DFT results

Calculations on an O atom (bonded to 1 Ga and 3 Zn; 2.84 Å from the defect) at interstitial H (charge -1; as a hydroxyl; nearest metals Zn at 2.2 Å, Zn at 2.7 Å, In at 2.7 Å, Zn at 2.7 Å and Zn at 2.8 Å) in In-Ga-Zn oxide (amorphous, 1:1:4 metal atomic ratio) with LAK on r2SCAN geometries (remark: such values missed their lab check; a learned potential made the glass; it may ionize in a larger cell; metals trap two of the electrons, and in HSE06 such forms are almost never as stable as charge +1) yield a ¹⁷O quadrupolar coupling constant C_Q of -3.12 MHz.

Calculations on the reaction O-H* + Hf(OtBu)4 → O-Hf(OtBu)3* + tBuOH (Hf(OtBu)4 = tetrakis(tert-butoxo)hafnium) at a full inhibitor layer of butylphosphonic acid (bound by BuPO3H2 + OH* → PC4H10O3* + H2O; 3.4 per nm²), less one molecule per cell, on a-SiO2 slab with 4.1 surface OH per nm² (1.45 nm² cell, gas at 10 Pa) with transition-state theory on optB88-vdW//r2SCAN+rVV10 (remark: not checked against measurements; from a constrained structure, not a true saddle; one patch of a glass that a learned potential made; the separated products may be too high; the slab has a lower form; with estimated vibrations) yield a log10 of the net rate per site in s⁻¹ at 150 °C, for this reaction in the absence of competing ones of -12.5, a log10 of the net rate per site in s⁻¹ at 250 °C, for this reaction in the absence of competing ones of -11.7 and a log10 of the net rate per site in s⁻¹ at 350 °C, for this reaction in the absence of competing ones of -11.1.

Calculations on CsCl-type IrAl with RPBE//rev-vdW-DF2 (remark: not checked against measurements) yield a free energy of formation at 200 °C from harmonic phonons of -0.895 eV/atom, a free energy of formation at 300 °C from harmonic phonons of -0.890 eV/atom and a free energy of formation at 400 °C from harmonic phonons of -0.885 eV/atom.

With r2SCAN+rVV10, we obtain for the reaction Si-H + NH3 → Si-NH2 + H2 of one molecule with one Si-H bond in amorphous SiCN:H with a hydrogen content of 21 at.% (simulation cell Si46N32C26H28) (at one 1.49 Å bond picked for a low transition state, with the attacked Si bonded to 1 H and 3 C, and the leaving H to 1 Si) (remark: not checked against measurements; the glass is a bond-switching model; this glass's gap and easiest reactions may be those of defects) a relative energy ΔE of the reactant complex (free gas + empty glass = 0) of -0.41 eV.

With r2SCAN on HSE06 geometries, we obtain for a F–H defect pair (F_i–H_i) in monoclinic HfO2 (charge +1, spin 1/2, about C1 symmetry, nucleus: Hf with 7 O at 2.05 to 2.24 Å, 3.06 Å from the atom with the most spin) (remark: the isotropic part lacks core polarization) a ¹⁷⁷Hf isotropic hyperfine parameter a_iso of -5.86 MHz and a dipolar ¹⁷⁷Hf hyperfine coupling constant T (A∥ = a_iso + 2T) of -0.18 MHz.

With B3LYP-D4/C-PCM, we obtain for the aqueous oxidation of the Si-Si bond of Si(OH)3-SiH3 (a cluster model of silicon) by Br2 (3 further explicit waters, etchant at 1 mol/L, one-step oxidation) (remark: this method missed its lab check) a Gibbs free energy increase at 25 °C between the two points that define the ωB97M-V barrier of 60.0 kJ mol⁻¹.

With HSE06 hybrid DFT, we obtain for B on Si's site next to P on Si's site in β-Si3N4 (P63/m) (charge +1, spin 1/2, about C1 symmetry, nucleus: Si with 4 N at 1.72 to 1.77 Å, 3.25 Å from the atom with the most spin) (remark: the isotropic part lacks core polarization) an isotropic HFCC of ²⁹Si of 4.97 MHz and a ²⁹Si anisotropic hyperfine parameter b (with A∥ = a + 2b) of -0.47 MHz.

Calculations on the band of the antisymmetric C-H stretch of CH3 bonded to C (2 modes per cell) at the reacting site after the step Si-H* + Hf(NEtMe)4 → Si-NEtMe* + HfH(NEtMe)3 on H–Si(100)(2×1) with one Si–H bond per dimer atom (1.2 nm² cell) with DFT (PBEsol) (remark: the product may have lower forms) yield an average bond length for the stretching mode of 1.103 Å.

With ωB97X-D3(BJ), we obtain for gaseous Htfac⁺ (doublet, rearranged, cation of: trifluoroacetylacetone (enol)) a closest C-F distance of 1.315 Å, a shortest C-C distance of 1.460 Å, a closest C-O distance of 1.221 Å and a closest C-H distance of 1.094 Å.

Calculations on a W dopant on an In site (W_In) in ZnInGaO4 (R3m) (ordered model, charge +3, no free-carrier scattering, averaged over directions) with r2SCAN + T-matrix and Boltzmann transport (remark: this method missed its lab check on dopants that give free carriers; the defect's scattering is probably a little low; the change in the bonds probably reaches beyond the atoms calculated; the real, disordered material conducts heat much less well) yield a lattice contribution to the thermal conductivity at 300 K with 1 × 10¹⁷ defects per cm³ of 24.7 W m⁻¹ K⁻¹, a phononic thermal conductivity at 300 K with 1 × 10¹⁸ defects per cubic centimeter of 24.5 W m⁻¹ K⁻¹, a lattice heat conductivity for 1 × 10¹⁹ defects per cubic centimeter at 300 K of 22.7 W m⁻¹ K⁻¹, a lattice thermal conductivity (LTC) with 1 × 10^20 defects/cm^3 at T = 300 K of 16.3 W m⁻¹ K⁻¹ and a lattice thermal conductivity at 300 K for a defect concentration of 1 × 10²¹ cm⁻³ of 7.78 W m⁻¹ K⁻¹.

Calculations on the reaction CH3CHCH* → CH3CCH* + H* on Al-terminated Al3Ta(110) with RPBE//rev-vdW-DF2 (remark: not checked against measurements) yield a reaction energy at infinite separation of the adsorbed species of 0.85 eV.

Calculations on the aqueous oxidation of the Si-H bond of Si(SiH3)(PH2)(OH)-H (a cluster model of silicon with phosphorus) by HO2⁻ (3 further explicit waters, etchant at 1 mol/L, multistep oxidation) with LC-ωPBE-D3(BJ)/SMD//B3LYP-D4 (remark: this method missed its lab check) yield a Gibbs free energy of activation ΔG‡ at 25 °C for the greatest climb from the reactants or any previously reached minimum of 77.5 kJ mol⁻¹ and a log10(k_Eyring/s⁻¹) per bond at 25 °C with 1 mol/L etchant of -0.8.

With r2SCAN+rVV10, we obtain for the reaction MoCl5 → MoCl4* + Cl* at a full inhibitor layer of acetic acid (bound by AcOH + OH* → C2H3O2* + H2O; 3.9 per nm²) on a-Ta2O5 slab with 4.7 surface OH per nm² (1.27 nm² cell) (remark: one patch of a glass that a learned potential made; the reference layer relaxed to a lower form; the slab has a lower form) a net Bader charge of the reacting Ta atom at the TS of 2.97 e, a net Bader charge of the reacting O atom at the TS of -1.23 e, a net Bader charge of the reacting Mo atom at the TS of 2.29 e and a net Bader charge of the reacting Cl atom at the TS of -0.60 e.

With HSE06 hybrid DFT, we obtain for an interstitial N2 molecule in amorphous In-Ga-Zn oxide (In:Ga:Zn = 2:1:1) (at a site beside a void where it rests at charge 0 as an N2 molecule, with N bonded to Zn at 2.24 Å, and N bonded to no metal, Fermi level at the conduction band minimum, against N2 gas) (remark: a learned potential made the glass; not checked against measurements; without dispersion; one site in one model) a formation energy in charge state 0 of 1.60 eV.

Calculations on the reaction cyclo[C(C(C)(CH3))CCC(C)CHCH]* → CH3C(C)C(CC)CHCHCC* on Ru(0001) with optB88-vdW//rev-vdW-DF2 (remark: the same calculation in rev-vdW-DF2 missed its lab check) yield an intrinsic activation energy of the surface step, from the adsorbed reactant of 0.94 eV.

Calculations on N out-diffusion at the Al/Sc-terminated Al3Sc(111) surface (the most weakly bound atom of an adsorbed layer of 4.6 N atoms/nm² (4 per cell), with the others left on the surface, from its most stable site 2.15 to 4.3 Å deep to that up to 2.15 Å deep) with BEEF-vdW + harmonic transition-state theory on rescaled rev-vdW-DF2 geometries and vibrations (remark: not checked against measurements) yield a base-10 logarithm of the rate constant in s⁻¹ at 200 °C of 2.4, a base-10 logarithm of the rate constant in s⁻¹ at 300 °C of 4.3 and a base-10 logarithm of the rate constant in s⁻¹ at 400 °C of 5.6.

Calculations on a single Ir adatom on Al(111) with r2SCAN+rVV10 (remark: the adatom is metastable, as it's lower once it enters or rearranges the surface) yield a nearest Al neighbor distance at the minimum-energy binding site of 2.30 Å, an adatom height at the lowest-energy site, relative to the outermost atom of the clean surface of 1.44 Å and a magnitude of the adatom's Hirshfeld magnetic moment (spin only) at the lowest-energy site of 0.00 Bohr magnetons.

With r2SCAN meta-GGA, we obtain for interstitial O in amorphous In-Ga-Zn-O with an In:Ga:Zn atomic ratio of 10:1:1 (at a site where it rests at charge 0 as a peroxide ion, with O bonded to Zn at 2.10 Å, In at 2.28 Å, and O bonded to In at 2.18 Å, In at 2.19 Å, In at 2.37 Å) (remark: a learned potential made the glass; not checked against measurements, and a related check on crystals missed; a single hole may be bound too weakly; one site in one model; includes a lasting rearrangement of the glass) an effective Hubbard correlation energy U of the defect of -0.55 eV.

With ωB97X-D3(BJ), we obtain for the gas-phase ligand exchange CoCp(CO)2 + AlH3 → CoH(CO)2 + AlH2Cp a reaction entropy ΔSr (298 K, 1 bar) of 64.9 J/(mol K) and a zero-point vibrational energy contribution to the heat of reaction of -6.7 kJ mol⁻¹.

With PBEsol on rescaled r2SCAN geometries, we obtain for a free-standing (100) nanofilm (thickness 0.8 nm) of CuAl2 (I4/mcm) (8 atomic layers, both faces Al-terminated and cut 1.09 Å above the next Al layer) a density of states at the Fermi level of 0.241 states/(eV atom).

With ωB97X-D3(BJ), we obtain for gaseous c-C4F8⁺ (doublet, cation of: octafluorocyclobutane) a lowest Hirshfeld spin population among the carbon atoms of 0.04 and a highest carbon atomic spin population (Hirshfeld) of 0.26.

Calculations on Mo (Im-3m) (in tension along [100], other stresses relaxed) with r2SCAN meta-GGA yield a lowest normal-mode frequency of a small supercell at tensile strain ε = 12.5% (centre-of-mass translations omitted, negative for an unstable mode) of 1.34 THz.

With r2SCAN meta-GGA, we obtain for antipolar Pbca-ZrO2 with 6.25% of the host cations replaced by yttrium and 1.56% of the oxygen sites left vacant to compensate (clamped to the polar phase's (001) plane at +2% biaxial strain, in its own lowest orientation, one quasi-random Zr30Y2O63 cell) (remark: not checked against measurements) a calculated VBM–CBM gap (counting any defect levels) of 3.96 eV.

With CCSD(T)//ωB97X-D3(BJ), we obtain for dissociative ionization of gaseous BCl2Br into BCl2 + Br⁺ + 2 e⁻ by electron impact (remark: not checked against measurements) a minimum energy thermochemically required for the reaction at 0 K of 15.91 eV.

Calculations on the reaction HfCl4 → HfCl3* + Cl* at a full inhibitor layer of trimethoxy(propyl)silane (bound by Si(nPr)(OMe)3 → SiC5H13O2* + CH3O*; 1.7 per nm²) on bare TiN(100) slab (1.78 nm² cell) with optB88-vdW//r2SCAN+rVV10 (remark: not checked against measurements; from a constrained structure, not a true saddle) yield an apparent barrier (transition state vs. separated reactants) of -1.48 eV and a ΔE‡ shift of the TS level by the inhibitor (inhibited − uninhibited, best site on each) of 0.36 eV.

Calculations on thermally activated ALD of PtSi using PtCl2(CO)2/Si2H6 cycles on PtSi(011) terminated by silicon (cell edges b < a < c) (doses: 10 Pa for 2 s then 100 Pa for 10 s, with 5 s purges) with a mean-field microkinetic model on r2SCAN+rVV10//rev-vdW-DF2 (worse than guessing on published processes) (remark: this model missed its lab check; growth from the precursor alone may be false; the model has no sink for the precursor's carbon, so any that stays limits growth; some by-products' volatility is assumed; saturation is unsure, as dense layers rebuild the surface; self-limited growth; the amount may depend on the film's assumed reach) yield a net Pt growth per cycle at 400 °C of 18 atoms/nm² and a net Si growth per cycle at 400 °C of 18 atoms/nm².

With r2SCAN meta-GGA, we obtain for an N dangling bond (backed by three Al) near the interface of Al2O3 on Al0.25Ga0.75N(0001) (1.1 Å into the Al0.25Ga0.75N from interface 2, the N face, (000-1), of Al0.25Ga0.75N against Al2O3, total charge +1, reaction: among the atoms of N-H + H on an anion, a step that breaks N-H, Al-O and O-H and forms N-H and O-H) (remark: one path at one site in one model; a more direct path may be much lower; not checked against measurements) an energy of the transition structure minus the summed energies of a lone neutral dangling bond, a gas-phase H2 molecule and a hole at the Al0.25Ga0.75N VB maximum of -2.40 eV.

Calculations on F(ads) as an atomic adsorbate on Si-terminated NiSi2(111) with r2SCAN+rVV10//rev-vdW-DF2 (remark: the same calculation in rev-vdW-DF2 missed its lab check on binding energies) yield a harmonic free energy of adsorption at 10 Pa and 200 °C of -4.33 eV, a harmonic free energy of adsorption at 10 Pa and 300 °C of -4.12 eV and a harmonic free energy of adsorption at 10 Pa and 400 °C of -3.92 eV.

With a mean-field microkinetic model on RPBE//rev-vdW-DF2 (worse than guessing on published processes), we obtain for Rh deposition on an Rh(111) substrate by thermal ALD with sequential exposures to Rh(CH2CHCH2)(CO)2 and then H2O2 (doses: 10 Pa for 2 s then 100 Pa for 10 s, with 5 s purges) (remark: this model missed its lab check; depends on steps whose barriers are unknown; the model has no sink for the precursor's carbon, so any that stays limits growth; unlimited, CVD-like growth from an endless supply of gas, with solid C favoured) a net Rh growth per cycle at 200 °C of 0.86 atoms/nm², a net Rh growth per cycle at 300 °C of 67 atoms/nm² and a net Rh growth per cycle at 400 °C of 370 atoms/nm².

With DFT-LDA, we obtain for rutile-structured TiO2 with 4 indium substituted for titanium and 2 missing oxygen atoms per 8 formula units (lowest arrangement found, stress-free, space group Imma, the ideal rutile cell's axes a ≤ b, single domain at 0 K and fixed strain) (remark: the same calculation in r2SCAN+rVV10 missed its lab check; the rutile cell is probably only metastable; undoped rutile TiO2 comes out much too soft) a mean zero-frequency dielectric permittivity ε(0) of 18.2, a static dielectric constant along a of 15.2, a b-axis static dielectric constant of 15.2 and a static dielectric tensor component εcc of 24.3.

Calculations on the Ga vacancy in GaP (charge -3, no free-carrier scattering, 1e20 defects/cm³) with r2SCAN + T-matrix and Boltzmann transport (remark: this method missed its lab check on dopants that give free carriers; the defect's scattering is probably a little low; the change in the bonds probably reaches beyond the atoms calculated; a lower structure may have been missed; this charge state may not be the stable one) yield a κL (300 K, boundary MFP 20 nm) of 5.39 W m⁻¹ K⁻¹, a κL (300 K, boundary MFP 100 nm) of 10.3 W m⁻¹ K⁻¹ and a κL (300 K, boundary MFP 1000 nm) of 18.4 W m⁻¹ K⁻¹.

With ωB97X-D3(BJ), we obtain for gaseous PhNO2⁻ (doublet, anion of: nitrobenzene) a ZPVE of 2.759 eV.